Computed values

Within r2SCAN meta-GGA, CsOsF₈ [P4/nmm] is found to have a hull distance of 0.0 meV per atom, an atomisation energy per atom of 3.69 eV per atom, a volumetric mass density of 5.01 g/cc and a spin-orbit-corrected formation energy per atom of -2.102 eV per atom. Within r2SCAN meta-GGA, Fe2CuAl [I4/mmm] is found to have an interband imaginary permittivity ε″ at 3 eV of 9.7 and an interband imaginary permittivity ε″ at 5 eV of 8.9.